DFT results

## AgSn (space group No. 166)
DFT-PBEsol results
ρ_calc: 8.918 g/cm³
avg. NN distance rNN: 2.922 Å
a-axis length: 3.326 Å
unit-cell edge length c: 13.21 Å
mean separation ⟨d⟩ between tin and its 12 closest neighbors: 3.124 Å

## Cu2OSe (space group C2)
DFT-PBE results
density of states within about 0.4 eV of the Fermi energy: 0.395 states/eV per atom

## NbMoSe2S2 (space group No. 156), (2,2) superlattice
PBE+D3(BJ) results
ρ_calc: 5.930 g/cm³
avg. NN distance rNN: 2.475 Å
a-axis length: 3.286 Å
unit-cell edge length c: 12.30 Å
mean separation ⟨d⟩ between selenium and its 3 closest neighbors: 2.561 Å
mean separation ⟨d⟩ between sulfur and its 3 closest neighbors: 2.432 Å

## BiSbSeTe2, sheet, two layers, turned 180°, Te over Sb
DFT (LDA) results
remark: doubtful
E_vac − E_VBM: 5.26 eV

## Mo4S4Se3Te (space group No. 6)
GFN1-xTB (tight binding) results
remark: doubtful: it relaxed to a cell whose proportions differ from the given one's by over 8%
electron effective mass: 0.92 m_e

## PdRuFe4 (space group No. 65), (1,1) superlattice
DFT-PBE results
ρ_calc: 9.197 g/cm³
avg. NN distance rNN: 2.472 Å
a-axis length: 2.930 Å
unit-cell parameter b: 4.285 Å
unit-cell edge length c: 12.39 Å
mean separation ⟨d⟩ between ruthenium and its 14 closest neighbors: 2.746 Å

## GaNiZn2Sb2 (space group P-4m2), 2 + 2 superlattice
DFT-PBEsol results
ρ_calc: 7.118 g/cm³
avg. NN distance rNN: 2.630 Å
a-axis length: 4.144 Å
unit-cell edge length c: 13.66 Å
mean separation ⟨d⟩ between nickel and its 8 closest neighbors: 2.537 Å
mean separation ⟨d⟩ between gallium and its 8 closest neighbors: 2.846 Å

## Ga2Al2AsP2Sb (space group No. 6)
DFT (LDA) results
remark: doubtful: it includes the strain energy of another functional's geometry
enthalpy of formation: -0.33 eV atom⁻¹